crystal; symmetry; system; functional; result
tetragonal MgTiPt6; P4/mmm; -; DFT-HSE06; density of electronic states g(E) within roughly 0.4 eV on either side of the Fermi level 0.475 states/eV per atom
Ca2PtNiN; P4/mmm; neutral Ca-on-Pt antisite, 30-atom cell; vdW-DF3-opt1; density of electronic states g(E) within roughly 0.4 eV on either side of the Fermi level 0.471 states/eV per atom
orthorhombic Fe2Pt3Al; Cmmm; -; DFT-PBEsol; "density of electronic states g(E) within roughly 0.4 eV on either side of the Fermi level 0.701 states/eV per atom; spin polarization near EF -53.05 %; VRH shear modulus G 93.84 GPa; Young's modulus (Voigt–Reuss–Hill average) 246.7 GPa; max. atomic spin moment ms 2.986 Bohr magnetons; Poisson's ratio (Voigt–Reuss–Hill average) 0.315"
Y8SiTe3Se3; R-3m; neutral Te-on-Se antisite, 30-atom cell; DFT-r2SCAN; density of electronic states g(E) within roughly 0.4 eV on either side of the Fermi level 0.434 states/eV per atom